Simulation summary

[DD-RSH-CAM] Sr3Se2Te [P-3m1]: calculated smallest direct gap = 3.625 eV
[WC] Mg4ZnO5 [I4/m]: calculated smallest direct gap = 3.902 eV